HSE06 hybrid DFT predicts that Mg on the Ga site adjacent to Mn on the Ga site (Mg_Ga–Mn_Ga) in wurtzite GaN (charge 0, spin 3/2, about Cs symmetry, nucleus: Mn with 4 N at 1.81 to 1.94 Å, part of the defect and with the most spin) (remark: transition-metal guests' couplings missed their lab check; the orbital term is left out, and may be large) has an isotropic ⁵⁵Mn HFC a_iso of -89.3 MHz and a ⁵⁵Mn anisotropic hyperfine coupling b (A∥ = a + 2b) of -39.1 MHz.
PBEsol on HSE06 geometries gives Mn on the Hf site (Mn_Hf) in zircon-type HfSiO4 (charge +2, spin 5/2, about Cs symmetry, nucleus: Mn with 6 O at 1.85 to 2.07 Å, part of the defect and with the most spin) (remark: transition-metal guests' couplings missed their lab check; the orbital term is left out, and may be large) an isotropic ⁵⁵Mn HFC a_iso of -80.2 MHz and a ⁵⁵Mn anisotropic hyperfine coupling b (A∥ = a + 2b) of 2.44 MHz.